indium- and lutetium-codoped wurtzite AlN, with 8.33% and 8.33% of cation sites occupied, respectively, zero stress, one Al40In4Lu4N48 special quasirandom structure (SQS)
functional: DFT (PBEsol)
longitudinal acoustic velocity along c (open circuit): 8.61 km/s

zirconium-doped wurtzite Zn0.67Mg0.33O (2.08% of the cation sites) with 2.08% compensating cation vacancies, zero stress, one Zn30Mg16ZrO48 special quasirandom structure (SQS)
functional: DFT (PBEsol)
remark: not checked against measurements
longitudinal acoustic velocity along c (open circuit): 6.07 km/s

silicon-doped wurtzite Al0.75Sc0.25N (6.25% of the cation sites) with 2.08% compensating cation vacancies, film orientation (0001), +1% biaxial strain, Al32Sc12Si3N48 simulation cell, one quasi-random structure
functional: DFT (LDA)
remark: not checked against measurements
longitudinal acoustic velocity along c (open circuit): 8.80 km/s

lithium- and zirconium-codoped wurtzite GaN, with 4.17% and 8.33% of cation sites occupied, respectively, zero stress, one Ga42Zr4Li2N48 special quasirandom structure (SQS)
functional: DFT (PBEsol)
remark: not checked against measurements
longitudinal acoustic velocity along c (open circuit): 7.38 km/s

gallium- and lanthanum-codoped wurtzite AlN, with 12.5% and 12.5% of cation sites occupied, respectively, zero stress, one Al36Ga6La6N48 special quasirandom structure (SQS)
functional: DFT (LDA)
longitudinal acoustic velocity along c (open circuit): 8.55 km/s

calcium- and silicon-codoped wurtzite GaN, with 16.7% and 16.7% of cation sites occupied, respectively, film orientation (0001), +2% biaxial strain, Ga32Ca8Si8N48 simulation cell, one quasi-random structure
functional: r2SCAN+rVV10
remark: not checked against measurements
longitudinal acoustic velocity along c (open circuit): 7.48 km/s

boron- and gadolinium-codoped wurtzite AlN, with 16.7% and 16.7% of cation sites occupied, respectively, zero stress, one Al32B8Gd8N48 special quasirandom structure (SQS)
functional: DFT (r2SCAN)
longitudinal acoustic velocity along c (open circuit): 8.08 km/s

wurtzite AlN with Hf on 6.25% of the cation sites and compensating vacancies on 2.08% of the cation sites, (0001) film at +3% biaxial strain, one quasi-random Al44Hf3N48 cell
functional: r2SCAN+rVV10
remark: not checked against measurements
longitudinal acoustic velocity along c (open circuit): 8.93 km/s

wz-AlN with a cation-site B concentration of 16.7%, zero stress, one Al40B8N48 special quasirandom structure (SQS)
functional: r2SCAN+rVV10
longitudinal acoustic velocity along c (open circuit): 11.23 km/s

wurtzite Al0.75Sc0.25N with Ga on 16.7% of the cation sites, (0001) film at +3% biaxial strain, one quasi-random Al28Sc12Ga8N48 cell
functional: r2SCAN+rVV10
remark: not checked against measurements
longitudinal acoustic velocity along c (open circuit): 8.37 km/s

strontium- and zirconium-codoped wurtzite GaN, with 12.5% and 12.5% of cation sites occupied, respectively, zero stress, one Ga36Sr6Zr6N48 special quasirandom structure (SQS)
functional: hybrid DFT (HSE06)
remark: not checked against measurements
longitudinal acoustic velocity along c (open circuit): 6.75 km/s

zinc- and zirconium-codoped wurtzite AlN, with 16.7% and 16.7% of cation sites occupied, respectively, film orientation (0001), +3% biaxial strain, Al32Zn8Zr8N48 simulation cell, one quasi-random structure
functional: DFT (LDA)
remark: not checked against measurements
longitudinal acoustic velocity along c (open circuit): 7.89 km/s

calcium- and hafnium-codoped wurtzite AlN, with 16.7% and 16.7% of cation sites occupied, respectively, film orientation (0001), +2% biaxial strain, Al32Ca8Hf8N48 simulation cell, one quasi-random structure
functional: DFT (LDA)
remark: not checked against measurements
longitudinal acoustic velocity along c (open circuit): 6.92 km/s

wurtzite GaN with La on 33.3% of the cation sites, stress-free, one quasi-random Ga32La16N48 cell
functional: hybrid DFT (HSE06)
remark: not checked against measurements
longitudinal acoustic velocity along c (open circuit): 5.95 km/s

wz-AlN with a cation-site Sc concentration of 33.3%, film orientation (0001), +3% biaxial strain, Al32Sc16N48 simulation cell, one quasi-random structure
functional: r2SCAN+rVV10
remark: not checked against measurements
longitudinal acoustic velocity along c (open circuit): 8.39 km/s

wz-GaN with a cation-site Lu concentration of 16.7%, film orientation (0001), -1% biaxial strain, Ga40Lu8N48 simulation cell, one quasi-random structure
functional: DFT (PBEsol)
remark: not checked against measurements
longitudinal acoustic velocity along c (open circuit): 6.63 km/s

magnesium- and zirconium-codoped wurtzite AlN, with 8.33% and 8.33% of cation sites occupied, respectively, film orientation (0001), 0% biaxial strain, Al40Mg4Zr4N48 simulation cell, one quasi-random structure
functional: r2SCAN+rVV10
remark: not checked against measurements
longitudinal acoustic velocity along c (open circuit): 9.86 km/s

silicon-doped wurtzite AlN (6.25% of the cation sites) with 2.08% compensating cation vacancies, zero stress, one Al44Si3N48 special quasirandom structure (SQS)
functional: DFT (PBEsol)
longitudinal acoustic velocity along c (open circuit): 10.71 km/s

zinc- and germanium-codoped wurtzite AlN, with 8.33% and 8.33% of cation sites occupied, respectively, zero stress, one Al40Zn4Ge4N48 special quasirandom structure (SQS)
functional: DFT (r2SCAN)
longitudinal acoustic velocity along c (open circuit): 10.26 km/s

wz-ZnO with a cation-site Mg concentration of 50%, zero stress, one Zn24Mg24O48 special quasirandom structure (SQS)
functional: r2SCAN+rVV10
remark: not checked against measurements
longitudinal acoustic velocity along c (open circuit): 7.08 km/s

wz-GaN with a cation-site Gd concentration of 8.33%, film orientation (0001), -1% biaxial strain, Ga44Gd4N48 simulation cell, one quasi-random structure
functional: DFT (LDA)
remark: not checked against measurements
longitudinal acoustic velocity along c (open circuit): 7.40 km/s

wurtzite ZnO with Al on 8.33% of the cation sites and compensating vacancies on 4.17% of the cation sites, stress-free, one quasi-random Zn42Al4O48 cell
functional: DFT (PBEsol)
remark: not checked against measurements
longitudinal acoustic velocity along c (open circuit): 6.24 km/s

wurtzite AlN with Sb on 16.7% of the cation sites, stress-free, one quasi-random Al40Sb8N48 cell
functional: DFT (r2SCAN)
longitudinal acoustic velocity along c (open circuit): 8.92 km/s

wz-AlN with a cation-site B concentration of 16.7%, film orientation (0001), +3% biaxial strain, Al40B8N48 simulation cell, one quasi-random structure
functional: DFT (PBEsol)
remark: not checked against measurements
longitudinal acoustic velocity along c (open circuit): 10.54 km/s

wurtzite GaN with Sr on 4.17% of the cation sites and Si on 4.17% of the cation sites, stress-free, one quasi-random Ga44Sr2Si2N48 cell
functional: DFT (PBEsol)
remark: not checked against measurements
longitudinal acoustic velocity along c (open circuit): 7.75 km/s

wurtzite GaN with Mg on 12.5% of the cation sites and Mo on 4.17% of the cation sites, stress-free, one quasi-random Ga40Mg6Mo2N48 cell
functional: hybrid DFT (HSE06)
remark: not checked against measurements
longitudinal acoustic velocity along c (open circuit): 7.67 km/s

zinc- and hafnium-codoped wurtzite AlN, with 4.17% and 4.17% of cation sites occupied, respectively, zero stress, one Al44Zn2Hf2N48 special quasirandom structure (SQS)
functional: hybrid DFT (HSE06)
longitudinal acoustic velocity along c (open circuit): 9.96 km/s

wurtzite-structure GaN, (0001) thin film under -3% biaxial strain
functional: DFT (PBEsol)
remark: not checked against measurements
longitudinal acoustic velocity along c (open circuit): 8.39 km/s

wurtzite Al0.75Sc0.25N with Ca on 2.08% of the cation sites and Si on 2.08% of the cation sites, stress-free, one quasi-random Al34Sc12SiCaN48 cell
functional: DFT (PBEsol)
longitudinal acoustic velocity along c (open circuit): 9.02 km/s

beryllium- and zirconium-codoped wurtzite AlN, with 8.33% and 8.33% of cation sites occupied, respectively, zero stress, one Al40Be4Zr4N48 special quasirandom structure (SQS)
functional: r2SCAN+rVV10
longitudinal acoustic velocity along c (open circuit): 9.82 km/s

beryllium- and zirconium-codoped wurtzite GaN, with 8.33% and 8.33% of cation sites occupied, respectively, zero stress, one Ga40Be4Zr4N48 special quasirandom structure (SQS)
functional: DFT (r2SCAN)
remark: not checked against measurements
longitudinal acoustic velocity along c (open circuit): 7.74 km/s

calcium- and silicon-codoped wurtzite AlN, with 8.33% and 8.33% of cation sites occupied, respectively, film orientation (0001), +1% biaxial strain, Al40Ca4Si4N48 simulation cell, one quasi-random structure
functional: DFT (PBEsol)
remark: not checked against measurements
longitudinal acoustic velocity along c (open circuit): 9.96 km/s